r2SCAN+U shifted to the HSE06 gap gives Fe2P2O7·2H2O (space group #14) a threshold energy for direct absorption of 1 per micrometer of 4.42 eV, a calculated optical absorption onset relative to E_g of 0.34 eV, a threshold energy for direct absorption of 10 per micrometer of 7.19 eV, a direct absorption coefficient at 589 nm of 0.00 per μm and an ideal solar cell efficiency for a 0.5 μm thick absorber with direct absorption only of 0.0 %. r2SCAN shifted to the HSE06 gap predicts that TaGaO4 (space group #12) has a threshold energy for direct absorption of 1 per micrometer of 6.25 eV, a calculated optical absorption onset relative to E_g of 0.42 eV, a threshold energy for direct absorption of 10 per micrometer of 6.36 eV, a direct absorption coefficient at 589 nm of 0.00 per μm and an ideal solar cell efficiency for a 0.5 μm thick absorber with direct absorption only of 0.0 %. r2SCAN shifted to the HSE06 gap gives PuK2CsO5 (space group #71) a threshold energy for direct absorption of 1 per micrometer of 3.36 eV, a calculated optical absorption onset relative to E_g of 0.18 eV, a threshold energy for direct absorption of 10 per micrometer of 3.46 eV, a direct absorption coefficient at 589 nm of 0.00 per μm and an ideal solar cell efficiency for a 0.5 μm thick absorber with direct absorption only of 2.0 %. r2SCAN+rVV10 shifted to the HSE06 gap gives SnZrF6 (space group #67) a threshold energy for direct absorption of 1 per micrometer of 5.35 eV, a calculated optical absorption onset relative to E_g of 0.01 eV, a threshold energy for direct absorption of 10 per micrometer of 5.53 eV, a direct absorption coefficient at 589 nm of 0.00 per μm and an ideal solar cell efficiency for a 0.5 μm thick absorber with direct absorption only of 0.0 %. r2SCAN shifted to the HSE06 gap predicts that NpYSr2O6 (space group #14) has a threshold energy for direct absorption of 1 per micrometer of 3.56 eV, a calculated optical absorption onset relative to E_g of 0.44 eV, a threshold energy for direct absorption of 10 per micrometer of 5.67 eV, a direct absorption coefficient at 589 nm of 0.00 per μm and an ideal solar cell efficiency for a 0.5 μm thick absorber with direct absorption only of 0.7 %. r2SCAN+rVV10 shifted to the HSE06 gap predicts that Sc(NO3)3·5H2O (space group P-1) has a threshold energy for direct absorption of 1 per micrometer of 5.49 eV, a calculated optical absorption onset relative to E_g of 0.13 eV, a threshold energy for direct absorption of 10 per micrometer of 6.64 eV, a direct absorption coefficient at 589 nm of 0.00 per μm and an ideal solar cell efficiency for a 0.5 μm thick absorber with direct absorption only of 0.0 %. r2SCAN shifted to the HSE06 gap gives CsP4H7 (space group P1) a threshold energy for direct absorption of 1 per micrometer of 3.01 eV, a calculated optical absorption onset relative to E_g of 0.21 eV, a threshold energy for direct absorption of 10 per micrometer of 3.48 eV, a direct absorption coefficient at 589 nm of 0.00 per μm and an ideal solar cell efficiency for a 0.5 μm thick absorber with direct absorption only of 4.0 %. r2SCAN shifted to the HSE06 gap + SOC gives SnBiSbO6 (space group #149) a threshold energy for direct absorption of 1 per micrometer of 3.36 eV, a calculated optical absorption onset relative to E_g of 0.30 eV, a threshold energy for direct absorption of 10 per micrometer of 3.83 eV, a direct absorption coefficient at 589 nm of 0.00 per μm and an ideal solar cell efficiency for a 0.5 μm thick absorber with direct absorption only of 1.8 %.